{"compound": "gas-phase reaction AlF3(NH3) → AlF3 + NH3", "method": "ωB97M-V//PBE0-D3(BJ)", "remark": "this method missed its lab check", "BDE_298 [kJ mol⁻¹]": 164.1, "reaction Gibbs free energy at 298 K and 1 bar [kJ mol⁻¹]": 124, "reaction Gibbs free energy at 500 K and 1 bar [kJ mol⁻¹]": 96, "reaction Gibbs free energy at 700 K and 1 bar [kJ mol⁻¹]": 69}